DFT-PBEsol gives the band of the antisymmetric N-C stretch of CH3 bonded to N (mixed with the skeletal bend at Si bonded to C, two N and O; the higher in wavenumber of 2 such; one mode per cell) at the reacting site after the step O-H* + SiMe2(NMe2)2 → O-SiMe(NMe2)2* + CH4 on α-cristobalite SiO$_{2}$(101) slab bearing 4.9 single silanols (≡Si-OH) per square nanometer of surface (1.6 nm² cell) (remark: the product may have lower forms) a mean length of the stretching bonds of 1.444 Å.
rev-vdW-DF2 predicts that the band of the N-C stretch of CH3 bonded to N (mixed with the rock of CH3 bonded to C; the lower in wavenumber of 2 such; 2 modes per cell) at the reacting site after the step Hf(NEtMe)4 → Hf(NEtMe)3* + NEtMe* on bare buckled-dimer Si(100)-p(2×2) surface (1.2 nm² cell) (remark: the product may have lower forms) has a mean length of the stretching bonds of 1.472 Å.